With binary-encounter-Bethe (BEB) theory on Hartree-Fock orbitals with an ωB97M-V threshold, we obtain for gaseous Ti(OMe)3 (name: trimethoxotitanium) (remark: not checked against measurements; Hartree-Fock's electronic state may differ from DFT's) a rate coefficient for ionization by electron impact (Maxwell–Boltzmann distribution, k_BT_e = 2 eV) of 3.7e-16 m³/s, a rate coefficient for ionization by electron impact (Maxwell–Boltzmann distribution, k_BT_e = 3 eV) of 2.7e-15 m³/s, a rate coefficient for ionization by electron impact (Maxwell–Boltzmann distribution, k_BT_e = 5 eV) of 1.8e-14 m³/s and a rate coefficient for ionization by electron impact (Maxwell–Boltzmann distribution, k_BT_e = 10 eV) of 9.9e-14 m³/s.

Calculations on gaseous Ru(Me-amd)(CO)2 (name: dicarbonyl(N,N'-dimethylacetamidinato)ruthenium) with binary-encounter-Bethe (BEB) theory on Hartree-Fock orbitals with an ωB97M-V threshold (remark: not checked against measurements; Hartree-Fock's electronic state may differ from DFT's) yield a rate coefficient for ionization by electron impact (Maxwell–Boltzmann distribution, k_BT_e = 2 eV) of 8.6e-16 m³/s, a rate coefficient for ionization by electron impact (Maxwell–Boltzmann distribution, k_BT_e = 3 eV) of 5.3e-15 m³/s, a rate coefficient for ionization by electron impact (Maxwell–Boltzmann distribution, k_BT_e = 5 eV) of 3.1e-14 m³/s and a rate coefficient for ionization by electron impact (Maxwell–Boltzmann distribution, k_BT_e = 10 eV) of 1.6e-13 m³/s.

Calculations on gaseous SeH(OiPr) (name: hydrido(isopropoxo)selenium) with binary-encounter-Bethe (BEB) theory on Hartree-Fock orbitals with an ωB97M-V threshold (remark: not checked against measurements) yield a rate coefficient for ionization by electron impact (Maxwell–Boltzmann distribution, k_BT_e = 2 eV) of 3.8e-16 m³/s, a rate coefficient for ionization by electron impact (Maxwell–Boltzmann distribution, k_BT_e = 3 eV) of 2.8e-15 m³/s, a rate coefficient for ionization by electron impact (Maxwell–Boltzmann distribution, k_BT_e = 5 eV) of 1.8e-14 m³/s and a rate coefficient for ionization by electron impact (Maxwell–Boltzmann distribution, k_BT_e = 10 eV) of 9.1e-14 m³/s.

Calculations on gaseous Ge(NHMe)(NEtMe) (name: (ethylmethylamido)(methylamido)germanium) with binary-encounter-Bethe (BEB) theory on Hartree-Fock orbitals with an ωB97M-V threshold (remark: not checked against measurements) yield a rate coefficient for ionization by electron impact (Maxwell–Boltzmann distribution, k_BT_e = 2 eV) of 1.1e-15 m³/s, a rate coefficient for ionization by electron impact (Maxwell–Boltzmann distribution, k_BT_e = 3 eV) of 6.4e-15 m³/s, a rate coefficient for ionization by electron impact (Maxwell–Boltzmann distribution, k_BT_e = 5 eV) of 3.3e-14 m³/s and a rate coefficient for ionization by electron impact (Maxwell–Boltzmann distribution, k_BT_e = 10 eV) of 1.5e-13 m³/s.

Calculations on gaseous SiI2 (name: diiodosilylene) with binary-encounter-Bethe (BEB) theory on Hartree-Fock orbitals with an ωB97M-V threshold (remark: not checked against measurements) yield a rate coefficient for ionization by electron impact (Maxwell–Boltzmann distribution, k_BT_e = 2 eV) of 8.4e-16 m³/s, a rate coefficient for ionization by electron impact (Maxwell–Boltzmann distribution, k_BT_e = 3 eV) of 5.8e-15 m³/s, a rate coefficient for ionization by electron impact (Maxwell–Boltzmann distribution, k_BT_e = 5 eV) of 3.1e-14 m³/s and a rate coefficient for ionization by electron impact (Maxwell–Boltzmann distribution, k_BT_e = 10 eV) of 1.3e-13 m³/s.

Calculations on gaseous ZnEt(NH2) (name: amido(ethyl)zinc) with binary-encounter-Bethe (BEB) theory on Hartree-Fock orbitals with an ωB97M-V threshold (remark: not checked against measurements) yield a rate coefficient for ionization by electron impact (Maxwell–Boltzmann distribution, k_BT_e = 2 eV) of 3.5e-16 m³/s, a rate coefficient for ionization by electron impact (Maxwell–Boltzmann distribution, k_BT_e = 3 eV) of 2.5e-15 m³/s, a rate coefficient for ionization by electron impact (Maxwell–Boltzmann distribution, k_BT_e = 5 eV) of 1.5e-14 m³/s and a rate coefficient for ionization by electron impact (Maxwell–Boltzmann distribution, k_BT_e = 10 eV) of 7.7e-14 m³/s.

Calculations on gaseous Nb(OEt)4 (name: tetraethoxoniobium) with binary-encounter-Bethe (BEB) theory on Hartree-Fock orbitals with an ωB97M-V threshold (remark: not checked against measurements; Hartree-Fock's electronic state may differ from DFT's) yield a rate coefficient for ionization by electron impact (Maxwell–Boltzmann distribution, k_BT_e = 2 eV) of 8.4e-16 m³/s, a rate coefficient for ionization by electron impact (Maxwell–Boltzmann distribution, k_BT_e = 3 eV) of 5.3e-15 m³/s, a rate coefficient for ionization by electron impact (Maxwell–Boltzmann distribution, k_BT_e = 5 eV) of 3.3e-14 m³/s and a rate coefficient for ionization by electron impact (Maxwell–Boltzmann distribution, k_BT_e = 10 eV) of 1.9e-13 m³/s.

With binary-encounter-Bethe (BEB) theory on Hartree-Fock orbitals with an ωB97M-V threshold, we obtain for gaseous GaH(OH) (name: hydrido(hydroxo)gallium) (remark: not checked against measurements) a rate coefficient for ionization by electron impact (Maxwell–Boltzmann distribution, k_BT_e = 2 eV) of 2.4e-16 m³/s, a rate coefficient for ionization by electron impact (Maxwell–Boltzmann distribution, k_BT_e = 3 eV) of 1.5e-15 m³/s, a rate coefficient for ionization by electron impact (Maxwell–Boltzmann distribution, k_BT_e = 5 eV) of 8.2e-15 m³/s and a rate coefficient for ionization by electron impact (Maxwell–Boltzmann distribution, k_BT_e = 10 eV) of 3.8e-14 m³/s.

With binary-encounter-Bethe (BEB) theory on Hartree-Fock orbitals with an ωB97M-V threshold, we obtain for gaseous RuCl2(OH) (name: dichloro(hydroxo)ruthenium) (remark: not checked against measurements; Hartree-Fock's electronic state may differ from DFT's; a ground state's spin is unsure) a rate coefficient for ionization by electron impact (Maxwell–Boltzmann distribution, k_BT_e = 2 eV) of 1.8e-16 m³/s, a rate coefficient for ionization by electron impact (Maxwell–Boltzmann distribution, k_BT_e = 3 eV) of 1.8e-15 m³/s, a rate coefficient for ionization by electron impact (Maxwell–Boltzmann distribution, k_BT_e = 5 eV) of 1.3e-14 m³/s and a rate coefficient for ionization by electron impact (Maxwell–Boltzmann distribution, k_BT_e = 10 eV) of 7.6e-14 m³/s.

With binary-encounter-Bethe (BEB) theory on Hartree-Fock orbitals with an ωB97M-V threshold, we obtain for gaseous CuCp(NMe3) (name: (cyclopentadienyl)(trimethylamine)copper) (remark: not checked against measurements; its ionization threshold is unsure; Hartree-Fock's electronic state may differ from DFT's) a rate coefficient for ionization by electron impact (Maxwell–Boltzmann distribution, k_BT_e = 2 eV) of 1.8e-15 m³/s, a rate coefficient for ionization by electron impact (Maxwell–Boltzmann distribution, k_BT_e = 3 eV) of 8.5e-15 m³/s, a rate coefficient for ionization by electron impact (Maxwell–Boltzmann distribution, k_BT_e = 5 eV) of 3.8e-14 m³/s and a rate coefficient for ionization by electron impact (Maxwell–Boltzmann distribution, k_BT_e = 10 eV) of 1.7e-13 m³/s.

With binary-encounter-Bethe (BEB) theory on Hartree-Fock orbitals with an ωB97M-V threshold, we obtain for gaseous BMe2(StBu) (name: (tert-butanethiolato)dimethylborane) (remark: not checked against measurements) a rate coefficient for ionization by electron impact (Maxwell–Boltzmann distribution, k_BT_e = 2 eV) of 4.7e-16 m³/s, a rate coefficient for ionization by electron impact (Maxwell–Boltzmann distribution, k_BT_e = 3 eV) of 3.9e-15 m³/s, a rate coefficient for ionization by electron impact (Maxwell–Boltzmann distribution, k_BT_e = 5 eV) of 2.7e-14 m³/s and a rate coefficient for ionization by electron impact (Maxwell–Boltzmann distribution, k_BT_e = 10 eV) of 1.5e-13 m³/s.

With binary-encounter-Bethe (BEB) theory on Hartree-Fock orbitals with an ωB97M-V threshold, we obtain for gaseous C2H2 (name: acetylene) (remark: not checked against measurements) a rate coefficient for ionization by electron impact (Maxwell–Boltzmann distribution, k_BT_e = 2 eV) of 1e-16 m³/s, a rate coefficient for ionization by electron impact (Maxwell–Boltzmann distribution, k_BT_e = 3 eV) of 9.2e-16 m³/s, a rate coefficient for ionization by electron impact (Maxwell–Boltzmann distribution, k_BT_e = 5 eV) of 6.1e-15 m³/s and a rate coefficient for ionization by electron impact (Maxwell–Boltzmann distribution, k_BT_e = 10 eV) of 3.1e-14 m³/s.

Calculations on gaseous Ni(OH)(acac) (name: (acetylacetonato)(hydroxo)nickel) with binary-encounter-Bethe (BEB) theory on Hartree-Fock orbitals with an ωB97M-V threshold (remark: not checked against measurements; its ionization threshold is unsure; Hartree-Fock's electronic state may differ from DFT's) yield a rate coefficient for ionization by electron impact (Maxwell–Boltzmann distribution, k_BT_e = 2 eV) of 3.2e-16 m³/s, a rate coefficient for ionization by electron impact (Maxwell–Boltzmann distribution, k_BT_e = 3 eV) of 2.5e-15 m³/s, a rate coefficient for ionization by electron impact (Maxwell–Boltzmann distribution, k_BT_e = 5 eV) of 1.7e-14 m³/s and a rate coefficient for ionization by electron impact (Maxwell–Boltzmann distribution, k_BT_e = 10 eV) of 9.7e-14 m³/s.

Calculations on gaseous Sb(SiH3) (name: (silyl)antimony) with binary-encounter-Bethe (BEB) theory on Hartree-Fock orbitals with an ωB97M-V threshold (remark: not checked against measurements) yield a rate coefficient for ionization by electron impact (Maxwell–Boltzmann distribution, k_BT_e = 2 eV) of 8.7e-16 m³/s, a rate coefficient for ionization by electron impact (Maxwell–Boltzmann distribution, k_BT_e = 3 eV) of 5.1e-15 m³/s, a rate coefficient for ionization by electron impact (Maxwell–Boltzmann distribution, k_BT_e = 5 eV) of 2.5e-14 m³/s and a rate coefficient for ionization by electron impact (Maxwell–Boltzmann distribution, k_BT_e = 10 eV) of 9.7e-14 m³/s.

Calculations on gaseous AlMe(AsH3) (name: (arsine)(methyl)aluminium) with binary-encounter-Bethe (BEB) theory on Hartree-Fock orbitals with an ωB97M-V threshold (remark: not checked against measurements) yield a rate coefficient for ionization by electron impact (Maxwell–Boltzmann distribution, k_BT_e = 2 eV) of 1.4e-15 m³/s, a rate coefficient for ionization by electron impact (Maxwell–Boltzmann distribution, k_BT_e = 3 eV) of 7e-15 m³/s, a rate coefficient for ionization by electron impact (Maxwell–Boltzmann distribution, k_BT_e = 5 eV) of 3.1e-14 m³/s and a rate coefficient for ionization by electron impact (Maxwell–Boltzmann distribution, k_BT_e = 10 eV) of 1.2e-13 m³/s.

Calculations on gaseous InMePh (name: methyl(phenyl)indium) with binary-encounter-Bethe (BEB) theory on Hartree-Fock orbitals with an ωB97M-V threshold (remark: not checked against measurements) yield a rate coefficient for ionization by electron impact (Maxwell–Boltzmann distribution, k_BT_e = 2 eV) of 1.2e-15 m³/s, a rate coefficient for ionization by electron impact (Maxwell–Boltzmann distribution, k_BT_e = 3 eV) of 6.7e-15 m³/s, a rate coefficient for ionization by electron impact (Maxwell–Boltzmann distribution, k_BT_e = 5 eV) of 3.4e-14 m³/s and a rate coefficient for ionization by electron impact (Maxwell–Boltzmann distribution, k_BT_e = 10 eV) of 1.5e-13 m³/s.

With binary-encounter-Bethe (BEB) theory on Hartree-Fock orbitals with an ωB97M-V threshold, we obtain for gaseous ZrCl2(NH2) (name: amidodichlorozirconium) (remark: not checked against measurements; Hartree-Fock's electronic state may differ from DFT's) a rate coefficient for ionization by electron impact (Maxwell–Boltzmann distribution, k_BT_e = 2 eV) of 5.4e-16 m³/s, a rate coefficient for ionization by electron impact (Maxwell–Boltzmann distribution, k_BT_e = 3 eV) of 3.5e-15 m³/s, a rate coefficient for ionization by electron impact (Maxwell–Boltzmann distribution, k_BT_e = 5 eV) of 2e-14 m³/s and a rate coefficient for ionization by electron impact (Maxwell–Boltzmann distribution, k_BT_e = 10 eV) of 9.7e-14 m³/s.

Calculations on gaseous BMe2(AsH3) (name: (arsine)dimethylboron) with binary-encounter-Bethe (BEB) theory on Hartree-Fock orbitals with an ωB97M-V threshold (remark: not checked against measurements) yield a rate coefficient for ionization by electron impact (Maxwell–Boltzmann distribution, k_BT_e = 2 eV) of 1.7e-15 m³/s, a rate coefficient for ionization by electron impact (Maxwell–Boltzmann distribution, k_BT_e = 3 eV) of 6.9e-15 m³/s, a rate coefficient for ionization by electron impact (Maxwell–Boltzmann distribution, k_BT_e = 5 eV) of 2.8e-14 m³/s and a rate coefficient for ionization by electron impact (Maxwell–Boltzmann distribution, k_BT_e = 10 eV) of 1.1e-13 m³/s.

Calculations on gaseous RhF2(OH) (name: difluoro(hydroxo)rhodium) with binary-encounter-Bethe (BEB) theory on Hartree-Fock orbitals with an ωB97M-V threshold (remark: not checked against measurements; Hartree-Fock's electronic state may differ from DFT's) yield a rate coefficient for ionization by electron impact (Maxwell–Boltzmann distribution, k_BT_e = 2 eV) of 3.5e-17 m³/s, a rate coefficient for ionization by electron impact (Maxwell–Boltzmann distribution, k_BT_e = 3 eV) of 4.6e-16 m³/s, a rate coefficient for ionization by electron impact (Maxwell–Boltzmann distribution, k_BT_e = 5 eV) of 4.6e-15 m³/s and a rate coefficient for ionization by electron impact (Maxwell–Boltzmann distribution, k_BT_e = 10 eV) of 3.4e-14 m³/s.

Calculations on gaseous Si(OMe)2(OEt) (name: ethoxodimethoxosilicon) with binary-encounter-Bethe (BEB) theory on Hartree-Fock orbitals with an ωB97M-V threshold (remark: not checked against measurements) yield a rate coefficient for ionization by electron impact (Maxwell–Boltzmann distribution, k_BT_e = 2 eV) of 4.5e-16 m³/s, a rate coefficient for ionization by electron impact (Maxwell–Boltzmann distribution, k_BT_e = 3 eV) of 3e-15 m³/s, a rate coefficient for ionization by electron impact (Maxwell–Boltzmann distribution, k_BT_e = 5 eV) of 1.9e-14 m³/s and a rate coefficient for ionization by electron impact (Maxwell–Boltzmann distribution, k_BT_e = 10 eV) of 1.1e-13 m³/s.

With binary-encounter-Bethe (BEB) theory on Hartree-Fock orbitals with an ωB97M-V threshold, we obtain for gaseous HfF4(C2H4) (name: (ethylene)tetrafluorohafnium) (remark: not checked against measurements; Hartree-Fock's electronic state may differ from DFT's) a rate coefficient for ionization by electron impact (Maxwell–Boltzmann distribution, k_BT_e = 2 eV) of 5.3e-17 m³/s, a rate coefficient for ionization by electron impact (Maxwell–Boltzmann distribution, k_BT_e = 3 eV) of 6.6e-16 m³/s, a rate coefficient for ionization by electron impact (Maxwell–Boltzmann distribution, k_BT_e = 5 eV) of 6.6e-15 m³/s and a rate coefficient for ionization by electron impact (Maxwell–Boltzmann distribution, k_BT_e = 10 eV) of 4.9e-14 m³/s.

With binary-encounter-Bethe (BEB) theory on Hartree-Fock orbitals with an ωB97M-V threshold, we obtain for gaseous Mo(OMe) (name: methoxomolybdenum) (remark: not checked against measurements; Hartree-Fock's electronic state may differ from DFT's) a rate coefficient for ionization by electron impact (Maxwell–Boltzmann distribution, k_BT_e = 2 eV) of 7.7e-16 m³/s, a rate coefficient for ionization by electron impact (Maxwell–Boltzmann distribution, k_BT_e = 3 eV) of 4.2e-15 m³/s, a rate coefficient for ionization by electron impact (Maxwell–Boltzmann distribution, k_BT_e = 5 eV) of 2e-14 m³/s and a rate coefficient for ionization by electron impact (Maxwell–Boltzmann distribution, k_BT_e = 10 eV) of 8.3e-14 m³/s.

With binary-encounter-Bethe (BEB) theory on Hartree-Fock orbitals with an ωB97M-V threshold, we obtain for gaseous NiH2 (name: nickel dihydride) (remark: not checked against measurements; its ionization threshold is unsure; Hartree-Fock's electronic state may differ from DFT's; a ground state's spin is unsure) a rate coefficient for ionization by electron impact (Maxwell–Boltzmann distribution, k_BT_e = 2 eV) of 1.4e-16 m³/s, a rate coefficient for ionization by electron impact (Maxwell–Boltzmann distribution, k_BT_e = 3 eV) of 1.1e-15 m³/s, a rate coefficient for ionization by electron impact (Maxwell–Boltzmann distribution, k_BT_e = 5 eV) of 6.8e-15 m³/s and a rate coefficient for ionization by electron impact (Maxwell–Boltzmann distribution, k_BT_e = 10 eV) of 3.2e-14 m³/s.

With binary-encounter-Bethe (BEB) theory on Hartree-Fock orbitals with an ωB97M-V threshold, we obtain for gaseous MoCpMe(CO)3 (name: tricarbonyl(cyclopentadienyl)(methyl)molybdenum) (remark: not checked against measurements; Hartree-Fock's electronic state may differ from DFT's) a rate coefficient for ionization by electron impact (Maxwell–Boltzmann distribution, k_BT_e = 2 eV) of 1e-15 m³/s, a rate coefficient for ionization by electron impact (Maxwell–Boltzmann distribution, k_BT_e = 3 eV) of 6.3e-15 m³/s, a rate coefficient for ionization by electron impact (Maxwell–Boltzmann distribution, k_BT_e = 5 eV) of 3.5e-14 m³/s and a rate coefficient for ionization by electron impact (Maxwell–Boltzmann distribution, k_BT_e = 10 eV) of 1.7e-13 m³/s.